DFT results

crystal; case; theory; remark; Ru 3d5/2 XPS peak position on a Fermi-referenced binding-energy scale calibrated with one measured line [eV]; XPS chemical shift of Ru 3d5/2 from the substrate component [eV]; initial-state Ru 3d5/2 chemical shift referenced to the substrate signal [eV]; ΔBE_final(Ru 3d5/2) vs. substrate peak [eV]
Ru(0001) with a quarter monolayer of atomic oxygen adsorbed at hcp hollows in a (2×2) arrangement; "surface Ru atom (bonded to 9 Ru, and to 2 C of the adsorbate; 1.1 Å below the adsorbate-free surface's top heavy atom) beside intact adsorbed thiophene, areal coverage of 0.99 per square nanometer"; r²SCAN ΔSCF on r²SCAN+rVV10 geometries; "its lab check passed, but had no case like this; partly dissociated, with a bond stretched by over 18%; a bond of the surface opens"; 279.89; -0.11; -0.15; 0.04